the gas-phase oxidative addition RhCp + HCl → RhHCpCl by ωB97M-V on a saddle from the learned potential OrbMol-v2 (remark: not checked against measurements; DFT didn't confirm this saddle) => transition-state electronic energy relative to the separated reactants (triplet path, step 2 of 2) -53.5 kJ/mol
amorphous SiO2 surface bearing 4.1 OH groups per nm², reaction O-H* + Hf(NMe2)4 → O-Hf(NMe2)3* + HNMe2 (Hf(NMe2)4 = tetrakis(dimethylamido)hafnium) at a full inhibitor layer of trimethoxy(phenyl)silane (bound by SiPh(OMe)3 + H* → SiC8H11O2* + CH4O; 2.1 per nm²), less one molecule per cell,, supercell area 1.45 nm², p_gas = 10 Pa by transition-state theory on ωB97M-V//r2SCAN+rVV10 (remark: not checked against measurements; a higher saddle may lie on the way; an unconfirmed saddle; one patch of a glass that a learned potential made; the reference layer relaxed to a lower form; the slab has a lower form; with estimated vibrations) => log10 of the net rate per site in s⁻¹, ignoring competing reactions (150 °C) 4.1, log10 of the net rate per site in s⁻¹, ignoring competing reactions (250 °C) 3.9, log10 of the net rate per site in s⁻¹, ignoring competing reactions (350 °C) 2.9
reaction of the F⁻ anion with the silicon nitride model compound Si(OH)3-NH2 to break the Si–N bond under aqueous conditions, with 4 extra explicit water molecules and 1 M etchant, via an associative route by ωB97M-V/SMD//B3LYP-D4 (remark: this method missed its lab check) => electronic energy of the reactant complex relative to the separated reactants -60.5 kJ/mol, electronic energy of the first transition state relative to the separated reactants (Si-F forms) -33.6 kJ/mol, electronic energy of the first intermediate relative to the separated reactants (adduct) -55.3 kJ/mol, electronic energy of the second transition state relative to the separated reactants (H transfer) -32.4 kJ/mol, electronic energy of the second intermediate relative to the separated reactants (adduct) -57.6 kJ/mol, electronic energy of the third transition state relative to the separated reactants (H transfer) -50.3 kJ/mol
In-Ga-Zn oxide (amorphous, 3:1:2 metal atomic ratio), O atom (bonded to 1 In, 1 Ga and 1 Zn at 1.82 to 2.25 Å), sample 4, generated by quenching, no defect introduced by r2SCAN with semicore states (remark: such values missed their lab check; a learned potential made the glass) => quadrupole coupling C_Q of ¹⁷O 5.18 MHz
clean Ru(0001), reaction Hf(NMe2)4 → Hf(NMe2)3* + NMe2* (Hf(NMe2)4 = tetrakis(dimethylamido)hafnium) at a full inhibitor layer of benzotriazole (bound by benzotriazole → C6H5N3*; 1.9 per nm²), supercell area 1.57 nm², p_gas = 10 Pa by transition-state theory on optB88-vdW//r2SCAN+rVV10 (remark: not checked against measurements; an unconfirmed saddle; the product can fall back, so it assumes a further step that takes 1 s; with estimated vibrations) => log10 of the net rate per site in s⁻¹, ignoring competing reactions (150 °C) -0.7, log10 of the net rate per site in s⁻¹, ignoring competing reactions (250 °C) -4.4, log10 of the net rate per site in s⁻¹, ignoring competing reactions (350 °C) -6.9
an isolated pair of neutral As and Rh atoms, lowest electronic state found, spin-unrestricted by scalar-relativistic r2SCAN => net number of unpaired spins (0.7 Å apart) 2, net number of unpaired spins (0.8 Å apart) 2, net number of unpaired spins (0.9 Å apart) 2, net number of unpaired spins (1 Å apart) 2, net number of unpaired spins (1.1 Å apart) 2, net number of unpaired spins (1.2 Å apart) 2
gaseous InClBr, name: bromochloroindium by binary-encounter-Bethe (BEB) theory on Hartree-Fock orbitals with an ωB97M-V threshold (remark: not checked against measurements) => total electron-impact ionization cross section at 70 eV 10.9 Å², total electron-impact ionization cross section at 100 eV 10.4 Å², total electron-impact ionization cross section at 200 eV 8.17 Å², total electron-impact ionization cross section at 500 eV 4.82 Å², total electron-impact ionization cross section at 1000 eV 2.94 Å²
MoF/Mo(110) adsorption system by rev-vdW-DF2 => net Bader charge on the adsorbate -0.12 e, work function change on adsorption (one adsorbate per 1.12 nm²) 0.58 eV, highest harmonic wavenumber of the adsorbate 613 cm-1
hexagonal La2O3, Zn_i diffusion, path: the lowest for long-range travel within one plane, charge 0 by PBEsol (remark: not checked against measurements) => lowest principal value of the saddle's elastic dipole less the ground state's orientation average (positive if it expands the crystal) 2.2 eV, middle principal value of the saddle's elastic dipole less the ground state's orientation average (positive if it expands the crystal) 10.8 eV, highest principal value of the saddle's elastic dipole less the ground state's orientation average (positive if it expands the crystal) 24.7 eV
reaction Ti(CH3)2Cl2* + H* → Ti(CH3)Cl2* + CH4* on Al-terminated Al3Ti(110) by rev-vdW-DF2 (remark: this method missed its lab check) => activation barrier from the separately adsorbed reactants 0.97 eV
O interstitial in an amorphous Ga-Zn mixed oxide (Ga:Zn = 5:1 by moles of metal), at a site where it rests at charge 0 as a peroxide ion, with O bonded to Zn at 2.05 Å, Ga at 2.11 Å, Ga at 2.34 Å, and O bonded to Ga at 1.83 Å by HSE06 (remark: a learned potential made the glass; not checked against measurements, and a related check on crystals missed; the RPA puts such levels lower in energy; one site in one model) => transition level below conduction band (0/-2) 1.61 eV
protolytic elimination of HBr from BBr3 + CH3OH to form BBr2OCH3 in the gas phase by transition-state theory with Eckart tunneling on ωB97M-V//ωB97X-D3(BJ) (remark: this method missed its lab check on rates) => log10 of the reaction probability per collision (100 °C, high-pressure limit) -5.9, log10 of the reaction probability per collision (200 °C, high-pressure limit) -5.7, log10 of the reaction probability per collision (300 °C, high-pressure limit) -5.6, log10 of the reaction probability per collision (400 °C, high-pressure limit) -5.4
bare Si(100) p(2×2) surface with tilted dimers, C atom (in C5H7O; bonded to O and 2 C) of reacted acetylacetone (enol) (split into C5H7O (on Si) and OH (on Si)), coverage 0.85 × 10¹⁴ cm⁻² by PBEsol ΔSCF on r2SCAN+rVV10 geometries (remark: not checked against measurements; other products may be lower; less sure, as electrons probably drifted into a level that the hole pulls down) => core-level C 1s binding-energy shift (relative to C bonded to O and 2 C in gaseous Hacac, 1.25, 1.43 and 1.50 Å from its heavy neighbours) -1.62 eV
β-ZrF4(100), reaction Zr* + 4 F* + 2 THF(g) → Zr vacancy + ZrF4(THF)2(g) at a top Zr atom (originally bonded to 6 F), 1.54 nm² cell by RPBE//r2SCAN+rVV10 (remark: not checked against measurements) => overall reaction energy per atom removed -0.11 eV
hcp Ca, orientation-averaged, single crystal, diffuse surface scattering (p = 0) by RPBE + a Boltzmann size-effect model => thin-film resistivity at 295 K (5 nm thick) 25.8 μΩ cm, thin-film resistivity at 295 K (10 nm thick) 17.7 μΩ cm, thin-film resistivity at 295 K (20 nm thick) 13.0 μΩ cm, thin-film resistivity at 295 K (50 nm thick) 9.91 μΩ cm
substitutional P at the Si site 3.8 Å below the Co/Si-terminated CoSi2(110) surface by r2SCAN+rVV10 on rescaled rev-vdW-DF2 geometries (remark: the same calculation in rev-vdW-DF2 missed its lab check on pure metals) => substitution energy (P taken from gaseous PH3 minus 3/2 H2, Si returned to solid Si) -0.11 eV
InP (F-43m) at a substitutional Cd doping level of 3.1×10²⁰ cm⁻³ (In-site dopant fraction x = 1.56%), periodically repeated neutral impurity, at the pure host's r2SCAN+rVV10 lattice constants, SOC not included by LAK on r2SCAN geometries (remark: the same calculation in HSE06 missed its lab check) => rise of the absorption edge 0.175 eV, optical effective mass of the holes 0.565 m_e, unscreened plasma energy 0.865 eV
gas-phase dissociative ionization e⁻ + Ru(CO)3(thf) → Ru(CO)3⁺ + THF + 2 e⁻, thf: tetrahydrofuran by r2SCAN-D4//ωB97X-D3(BJ) (remark: not checked against measurements) => thermochemical threshold energy at 0 K 9.02 eV
argutite (GeO2), sulfur-on-oxygen substitution (SO) by HSE06 => emission width at 300 K (electron capture at charge +1) 0.65 eV
H interstitial in an amorphous In-Zn mixed oxide (In:Zn = 1:1 by moles of metal), sample #1, 162 atoms by HSE06 + transition-state theory with r2SCAN prefactors (remark: a learned potential made the glass; the activation energy is too high, to judge by measurements) => log10 of the defect's diffusivity in cm²/s (charge +1, at 100 °C) -16.2, log10 of the defect's diffusivity in cm²/s (charge +1, at 200 °C) -13.1, log10 of the defect's diffusivity in cm²/s (charge +1, at 300 °C) -11.1, log10 of the defect's diffusivity in cm²/s (charge +1, at 400 °C) -9.8
β-Ga2O3 (C2/m, no. 12), hydrogen in an interstitial position adjacent to a nitrogen-on-oxygen substitution (H_i–N_O), charge +1, spin 1/2, on the O site with 3 Ga at a mean 1.87 Å, about C1 symmetry, nucleus: Ga with 5 O at 1.95 to 2.11 Å and 1 N at 1.96 Å, 1.96 Å from the atom with the most spin by HSE06 (remark: this charge is never the stable one) => net spin on the atom (in its Voronoi cell) -0.004 electrons, net s spin on the atom (in its PAW sphere) -0.006 electrons, net p spin on the atom (in its PAW sphere) -0.008 electrons, net d spin on the atom (in its PAW sphere) 0.003 electrons
amorphous InGaZnO4 of low density (5.53 g/cm³), Zn atom (bonded to 4 O; to 5 O without the defect; 2.51 Å from the defect) at an O vacancy (charge 0; the missing O was bonded to 2 Ga and 3 Zn; nearest metals Zn at 1.7 Å, Ga at 1.7 Å, Ga at 2.3 Å, Zn at 2.4 Å and Zn at 2.5 Å) by r²SCAN (remark: not checked against measurements; a learned potential made the glass; with the core hole its sign may differ) => initial-state Zn 1s binding-energy shift (relative to its element's mean in the defect-free film) 0.38 eV, initial-state Zn 1s binding-energy shift (relative to the same atom without the defect) 0.30 eV
amorphous Zr2Al2O7, reaction Al-O + H2O → Al-OH + H-O of one molecule with one Al-O bond, at one 1.75 Å bond picked for a low transition state, with the attacked Al bonded to 4 O, and the leaving O to 2 Al and 1 Zr at angles of 108° and 112° to the bond by PBE0-D3(BJ) on r2SCAN+rVV10 geometries (remark: the same calculation in r2SCAN+rVV10 missed its lab check on reaction energies; a learned potential made the glass; other bonds change too; the search is unsure in glasses with a metal; the molecule falls apart with no barrier; the attacked bond doesn't fully break) => reaction energy (from the free gas and the empty glass, negative if favourable) -0.54 eV
isolated system of one neutral lithium atom and one neutral lutetium atom, pair energy minus the sum of the isolated-atom energies, lowest state found by scalar-relativistic LDA (remark: not checked against measurements) => interaction energy (0.125 Å apart) 9024.9 eV, interaction energy (0.15 Å apart) 6460.2 eV, interaction energy (0.2 Å apart) 3582.6 eV, interaction energy (0.25 Å apart) 2162.2 eV, interaction energy (0.3 Å apart) 1400.6 eV, interaction energy (0.35 Å apart) 953.5 eV